Simulation summary

tetragonal gamma-LiAlO2, -0.5% biaxial strain in the (001) plane
functional: PBE
mean electron effective mass: 0.47 electron masses

tetragonal Y2ScAlO6 (P4/mmm, No. 123), on the lattice of La2ScAlO6
functional: PBE
mean electron effective mass: 0.54 electron masses